Computed values

gaseous ZrOBr2⁺, doublet, cation of: dibromooxozirconium
functional: ωB97X-D3(BJ)
distance between Zr and O: 1.686 Å
center–ligand internuclear distance R(Zr–Br): 2.563 Å
Br–Zr–Br interatomic angle: 69 degrees
Br-Zr-O bond angle: 109 degrees

LuPdIn in P-62m, #189
functional: r2SCAN meta-GGA
remark: not checked against measurements
a-axis Drude plasma energy squared: 10.8 eV²
squared Drude plasma frequency (ħω_p)² along c: 29.7 eV²

wurtzite AlN, Cd_Al, charge state -1, free-carrier scattering neglected, defect concentration 1 × 10²⁰ cm⁻³, directionally averaged
functional: r²SCAN + T-matrix and Boltzmann transport
remark: this method missed its lab check on dopants that give free carriers; the defect's scattering is probably a little low
κ_ph at 300 K for a 20 nm phonon-boundary scattering length: 29.0 W m⁻¹ K⁻¹
κ_ph at 300 K for a 100 nm phonon-boundary scattering length: 60.1 W m⁻¹ K⁻¹
κ_ph at 300 K for a 1000 nm phonon-boundary scattering length: 91.2 W m⁻¹ K⁻¹

CH3C(O)2CHC(C)O on the (110) surface of molybdenum
functional: r²SCAN+rVV10//rev-vdW-DF2
remark: the same calculation in rev-vdW-DF2 missed its lab check
formation energy E_f with respect to gaseous CH4, H2O and H2: 3.24 eV

HCHO on O-precovered Ir(111) (quarter monolayer, fcc hollows, 2×2 periodicity), molecular adsorption, coverage 0.98 nm⁻²
functional: RPBE
remark: not checked against measurements; at best metastable, as a reacted form is lower in r2SCAN+rVV10
adsorbate binding energy E_b (more negative = stronger binding): 0.01 eV

zincblende ZnTe, Mo_i
functional: DD-RSH-CAM
remark: a lower state may be missing; spin-orbit coupling matters here, and is left out; less sure for a partly filled d or f shell; a charge may not be stable; this method missed its lab check
(3+/2+) triple donor level above the valence band: 0.21 eV
(3+/2+) triple donor level below the conduction band: 2.59 eV

β-Si3N4 in P63/m, #176, V_N-Ti_Si complex, charge -3, spin 1, on the N site with 3 Si at a mean 1.74 Å, about Cs symmetry, nucleus: Si with 4 N at 1.67 to 1.77 Å, 2.95 Å from the atom with the most spin, mean of 2 alike
functional: DD-PBE0 on HSE06 geometries
remark: the ground state is unsure
N↑ − N↓ in the atom's Voronoi cell: 0.024 electrons

[Ti(NO2)(OH)3(H2O)] species in an aqueous medium, distorted octahedral, singlet, ligand bound by 2 O; ligand, in any protonation state: nitrite
functional: ωB97M-V/SMD//B3LYP-D4 with no outer waters
energy of the highest occupied molecular orbital: -10.474 eV
LUMO level (possibly a diffuse orbital): 0.126 eV
solvation free energy (continuum model): -102.7 kJ/mol
total dipole moment: 6.31 D

SiHF2I⁻(g) → SiF2I⁻(g) + H(g)
functional: ωB97M-V//ωB97X-D3(BJ)
remark: not checked against measurements
energy of dissociation at 0 K: 1.42 eV

(benzene)(1,3-cyclohexadiene)ruthenium adsorbed on Si(100)-(2×1), with one H on each dimer atom, coverage 0.85 per nm², intact
functional: ωB97M-V//r²SCAN+rVV10
remark: not checked against measurements
adsorbate binding energy E_b (more negative = stronger binding): -0.71 eV

H-covered Si(001)-2×1, with its top layer of Ge, reaction H* + H* → H2(g) (recombinative desorption) at neighbouring atoms of two dimers in one row (Ge-H and Ge-H), 2.36 nm² simulation cell
functional: r²SCAN+rVV10
TS distance between the two H atoms that become bonded: 0.79 Å
transition-state interatomic distance of the Ge–H bond broken in the reaction, smaller of two values: 2.34 Å
TS bond length of the longer of the two Ge–H bonds that are cleaved: 2.35 Å
lower bound on the size of the imaginary frequency along the reaction coordinate at the TS: 228 cm^-1

conversion of [Cu(H2O)6]²⁺ to dissolved [Cu(C4H4O6)(H2O)3] in water with uptake of one C4H4O6²⁻ and loss of 3 H2O, ligand, in any protonation state: L-tartrate
functional: PBE0-D3(BJ)/SMD//B3LYP-D4 with 12 explicit outer waters
remark: the same calculation in ωB97M-V/SMD missed its lab check; the method's mean absolute error on like measurements is 2.2 log units
log10 of the stability constant at 25 °C: 10.8

gas-to-solid reaction forming one NiSi2(s) from Ni(PF3)4(g) and 2 SiH3Cl(g), with 4 PF3(g), 2 H2(g) and 2 HCl(g) as by-products
functional: ωB97M(2) with measured sublimation enthalpies and rev-vdW-DF2's formation energy of the solid
remark: the same calculation in ωB97M-V missed its lab check
298 K reaction enthalpy: 3.80 eV

wurtzite GaN, W_i, N↑ − N↓ equivalent to 2 μB at q = +2 and 1 μB at q = +1, higher-lying local minimum at q = +2
functional: HSE06 hybrid DFT
remark: the carrier changes its orbital on the way; such barriers missed their lab check, and real ones can be far lower
classical activation energy for electron capture at charge +2, from the CC diagram: 0.08 eV
Marcus-theory energy barrier to electron capture, initial charge +2: 0.00 eV

the 180° domain wall on (010) in polar orthorhombic (Pca21) Hf0.5Zr0.5O2, with the tetragonal pattern kept and the polar layers shifted by half a cell, cations ordered in planes that alternate along c
functional: r²SCAN+rVV10
remark: not checked against measurements
theoretical VBM–CBM gap (of a single domain, on the supercell's k-mesh): 4.51 eV
theoretical VBM–CBM gap (with the walls, on the supercell's k-mesh): 4.48 eV
valence-band offset relative to a single domain: 0.04 eV
CBO relative to a single domain: 0.01 eV

monoclinic β-Ga2O3 (C2/m) with 8.33% of the Ga atoms replaced by Si (3.2×10²¹ cm⁻³), ordered array of neutral impurities, 4 nearest-neighbor O, pure host's r2SCAN lattice, spin-orbit coupling neglected
functional: HSE06 on r²SCAN geometries
remark: not checked against measurements
E_F relative to the CB edge: 1.984 eV

a-Al2O3/a-InGaZnO4 stack, O atom (bonded to 1 H at 0.97 Å, 1 Al at 1.94 Å and 1 Ga at 1.95 Å; bonded to the added H; 0.8 Å into the amorphous InGaZnO4 from the interface) at a Ga vacancy with added 2 H (charge +1; 2.0 Å into the amorphous InGaZnO4 from the interface) in a stack
functional: HSE06 ΔSCF
remark: atoms' shifts narrowly missed their lab check; one small model of the interface; includes a wider rearrangement of the stack; a lower structure may be missing
O 1s core-electron binding energy shift (ΔCEBE), zeroed at the interior average of the amorphous InGaZnO4 film without the defect: 1.36 eV

HfO2/SiO2 on Si(001), Si atom (bonded to 4 O at 1.62 to 1.64 Å; 2.4 Å into the amorphous SiO2 from the Si/SiO2 interface at the channel's lower face) in a stack
functional: HSE06 hybrid DFT
remark: one small model of the interface
silicon partial atomic charge (IAO scheme, ground state): 1.83 e

wurtzite AlN containing 4.17 at.% indium relative to total cations, fully relaxed Al46In2N48 supercell, one special quasi-random structure
functional: r2SCAN meta-GGA
piezoelectrically stiffened longitudinal sound velocity along the c axis: 10.73 km s⁻¹

sapphire (Al2O3), C_Al-C_Al complex, lowest-energy configuration for each charge state
functional: HSE06 hybrid DFT
remark: the supercell may bias an open shell's anisotropy; not checked against measurements
shift of the defect formation energy on -1.5% hydrostatic volume change, q = +4, Fermi level pinned at the valence band maximum: 187 meV
shift of the defect formation energy on +1.5% hydrostatic volume change, q = +4, Fermi level pinned at the valence band maximum: -205 meV
formation enthalpy change of the defect in charge state +4 with +2% equibiaxial strain in the (001) plane, Fermi energy at the valence-band edge: 525 meV
ΔE_form (-1% strain, uniaxial stress ∥ [100], q = +4, E_F at VBM, most stable orientation): 15 meV
ΔE_form (+1% strain, uniaxial stress ∥ [100], q = +4, E_F at VBM, most stable orientation): 72 meV

InGaZnO4 in P2/m, #10, Hf_In, chemically ordered cations, lowest-energy relaxed structure in each charge state
functional: r2SCAN meta-GGA
remark: not checked against measurements
relaxation volume (charge state +1, electron reservoir at the VBM): 0.6 Å3
relaxation volume ΔV_rel of the +1 charge state, Fermi energy at the conduction band edge: 3.7 Å3
change in formation energy per unit tensile biaxial strain in the (001) plane for charge state +1 with the Fermi level at the valence band maximum: 58 meV/%
formation energy change per unit tensile strain under [100] uniaxial stress, q = +1, E_F at the valence band maximum: 2 meV/%

cyclo[CH2CH2CH2CH2CH2CH2CH2CH2] adsorbed on Ru(0001)
functional: optB88-vdW//rev-vdW-DF2
remark: the same calculation in rev-vdW-DF2 missed its lab check
adsorption energy ΔE_ads (exothermic negative): -0.95 eV
ΔE_form (ref. CH4(g) and H2(g)): 4.51 eV

SnS-structured monolayer GeSe, under +2% uniaxial strain along the zigzag direction, armchair lattice constant fixed, relaxed from a polar initial structure
functional: r²SCAN+rVV10
remark: not checked against measurements
armchair-direction cell parameter: 4.616 Å
a_zigzag: 3.848 Å
separation of the two outermost atomic planes: 2.58 Å
polar displacement of the metal atoms along the armchair direction: 0.588 Å
in-plane polarization P_2D: 474 pC/m
effective charge per metal atom averaged over the polar displacement: 4.5 e

dried amorphous SiO2 substrate with exposed, strained silicon sites and 1.4 × 10¹⁴ free OH groups per cm², N atom (bonded to 2 C and Si, and to Si of the surface) of intact adsorbed trimethyl(pyrrolidino)silane, adsorbate coverage of 0.69 per nm²
functional: r²SCAN ΔSCF on r²SCAN+rVV10 geometries
remark: its lab check passed, but had no case like this; one small patch, and a learned potential made the glass; the surface is metastable, as it has a lower form
N 1s XPS binding energy referred to the vacuum level of the surface before adsorption and calibrated to a single measured peak: 405.90 eV

Al in Fm-3m, #225, under [100] uniaxial tensile stress
functional: r2SCAN meta-GGA
interatomic distance for the most elongated Al–Al neighbor pair under 12.5% tensile strain: 2.966 Å
interatomic distance for the most elongated Al–Al neighbor pair under 15% tensile strain: 3.000 Å
interatomic distance for the most elongated Al–Al neighbor pair under 17.5% tensile strain: 3.034 Å

zincblende GaSb in F-43m, #216, P_Sb, using elemental reference phases for the atomic chemical potentials
functional: rev-vdW-DF2 with HSE06 band edges
remark: an unsure finite-size correction; not checked against measurements
midgap formation energy: -0.38 eV
stable charge state q at midgap E_F: 0.00 e

an adlayer of atomic P on Ni-terminated δ-Ni2Si(100) (axes b < a < c), 1.05 nm² cell
functional: rev-vdW-DF2
surface work function at 15.3 adsorbates/nm²: 4.58 eV
average net Bader charge on each adsorbate at 15.3 nm^-2: -0.12 e

amorphous In2O3, O atom (bonded to 3 In at 2.07 to 2.09 Å), quenched, defect-free, sample ID 2
functional: LAK on r²SCAN geometries
remark: such values missed their lab check; a learned potential made the glass
C_Q (e²qQ/h) of ¹⁷O: 3.57 MHz

oxidation of the Si–Ge bond in the SiGe cluster model SiH(GeH3)2-GeH3 by HO2⁻ in water, extra explicit H2O: 3, etchant: 1 mol/L, reaction type: multistep oxidation
functional: r²SCAN-D4/SMD//B3LYP-D4
remark: this method missed its lab check; the change with temperature is unreliable; ωB97M-V's barriers for Ge and SiGe are far above those from measured etch rates
log10 of the reaction rate per bond in 1/s from the Eyring equation at 80 °C with 1 M etchant: 6.2

slab model of the tetragonal HfO2 (112) surface (P42/nmc, free-standing, 8 cation layers), indices for (a, b, c) = (3.6, 3.6, 5.2) Å, 4 H2O(ads) per 36 Å² on each side
functional: r²SCAN+rVV10
remark: not checked against measurements; it may have no barrier to the lower form; only metastable
avg. M–OH bond length (surface OH, bound to 3 cations): 2.29 Å
average Bader charge per surface OH group with 3 cation neighbors: -0.70 e
average Bader charge of surface H2O not bonded to any cation: -0.01 e

Mg+Hf co-substituted GaN in the zinc blende structure (cation site fractions: Mg 25%, Hf 25%), fully relaxed Ga24Mg12Hf12N48 supercell, one special quasi-random structure
functional: HSE06 on r²SCAN+rVV10 geometries
remark: not checked against measurements
energy relative to the wurtzite phase: 63.1 meV per formula unit

the gas-phase dissociative electron attachment e⁻ + WF(NH2) → W(NH2) + F⁻
functional: B2GP-PLYP-D3(BJ)//ωB97X-D3(BJ)
remark: not checked against measurements; a ground state's spin is unsure
thermochemical threshold E_th(0 K): 2.78 eV